Er3Fe5O12 garnet: calculated and measured properties

Density
- calculated, r2SCAN: 6.99 g/cm³
- expt.: 6.86 g/cm³ (garnet, X-ray density)